formula; case; method; remark; result
a-Al₂O₃ (7.2 OH/nm²); reaction Ru(acac)3 → Ru(acac)2* + acac* (Ru(acac)3 = tris(acetylacetonato)ruthenium), simulation cell cross-section 2.22 nm²; HSE06-D3(BJ)//r2SCAN+rVV10; "not checked against measurements; one patch of a glass that a learned potential made; the slab has a lower form"; E(adsorbed products) − E(separated reactants) -0.39 eV
β-Si3N4(0001) with 6.0 OH and 6.0 NH per nm², carrying the product of Ru(chd)(CO)3 → Ru(chd)(CO)2* + CO; reaction Ru(chd)(CO)2* + H2 → RuH(CO)2(chd·H)* (and then RuC8H10O2 leaves to the gas), 1.50 nm² cell; r2SCAN+rVV10; "not checked against measurements; a higher saddle may lie on the way; a lower path may exist; an unconfirmed saddle; the reference surface relaxed to a lower form; the saddle may be that of another motion; the slab has a lower form"; ETS relative to the separated reactants 0.82 eV
amorphous HfO2 with 6.7 OH per nm²; "reaction O-H* + HfCp(OMe)3 → O-Hf(OMe)3* + CpH (HfCp(OMe)3 = (cyclopentadienyl)trimethoxohafnium) at a full inhibitor layer of aniline (bound by aniline + OH* → C6H6N* + H2O; 4.2 per nm²), less one molecule per cell,, 1.19 nm² cell"; optB88-vdW//r2SCAN+rVV10; "not checked against measurements; one patch of a glass that a learned potential made"; "E(adsorbed products) − E(separated reactants) -0.88 eV; reaction energy between isolated reactants and isolated products -0.70 eV"
clean ruthenium (0001) surface; "reaction C4H7O2* + H2O → nPrCOOH + OH* at a full inhibitor layer of butanoic acid (bound by nPrCOOH → C4H7O2* + ½ H2; 6.3 per nm²), simulation cell cross-section 1.57 nm²"; r2SCAN+rVV10; this method missed its lab check on layers' densities and losses; "E(adsorbed products) − E(separated reactants) 0.16 eV; reaction energy between isolated reactants and isolated products 1.67 eV; reaction energy for desorption of the gaseous product 1.51 eV"
amorphous SiO2 with 4.1 OH per nm²; "tetrakis(dimethylamido)molybdenum adsorbed on a full inhibitor layer of bis(dimethylamino)dimethylsilane (bound by SiMe2(NMe2)2 + H* → SiC4H12N* + C2H7N; 2.1 per nm²), 1.45 nm² cell"; transition-state theory on ωB97M-V//r2SCAN+rVV10; "not checked against measurements; one patch of a glass that a learned potential made; the slab has a lower form; with estimated vibrations"; "log10 of the first-order rate constant for molecular desorption in s⁻¹ at 150 °C 10.2; log10 of the first-order rate constant for molecular desorption in s⁻¹ at 250 °C 11.9; log10 of the first-order rate constant for molecular desorption in s⁻¹ at 350 °C 12.9"
bare Mo(110); "MoCl5 adsorbed on a full inhibitor layer of butyltrihydroxysilane (bound by Si(nBu)(OH)3 → SiC4H11O3* + ½ H2; 5.2 per nm²), 1.54 nm² cell"; transition-state theory on optB88-vdW//r2SCAN+rVV10; "not checked against measurements; each molecule is taken to wait as the bound ion; the adsorbed precursor is ionized, so this holds only at about one per cell; the reference layer relaxed to a lower form; with estimated vibrations"; "molecular desorption activation energy from the local Arrhenius slope at 400 °C 1.50 eV; log10 of the first-order rate constant for molecular desorption in s⁻¹ at 250 °C 2.4; log10 of the first-order rate constant for molecular desorption in s⁻¹ at 400 °C 5.6; log10 of the first-order rate constant for molecular desorption in s⁻¹ at 550 °C 7.6"
bare Co(0001); "reaction CoCp2 → C10H9Co* + H* (by C-H scission; CoCp2 = bis(cyclopentadienyl)cobalt) at a full inhibitor layer of butanethiol (bound by BuSH → C4H9S* + ½ H2; 6.1 per nm²), less one molecule per cell,, 1.47 nm² cell, gas at 10 Pa"; transition-state theory on r2SCAN+rVV10; "not checked against measurements; a higher saddle may lie on the way; an unconfirmed saddle; assumes that the H is carried off; with estimated vibrations"; "log10(net TOF / s⁻¹) at 150 °C, without competing reactions -10.6; log10(net TOF / s⁻¹) at 250 °C, without competing reactions -8.9; log10(net TOF / s⁻¹) at 350 °C, without competing reactions -7.6"
Cl-passivated Si(100)-2×1 with each dimer atom bonded to one Cl; bis(ethylbenzene)molybdenum adsorbed, simulation cell cross-section 1.18 nm²; r2SCAN+rVV10; "not checked against measurements; a structure isn't fully relaxed; an electron probably moves on adsorption"; ΔE_ads for the molecularly adsorbed state (negative = stable) -1.15 eV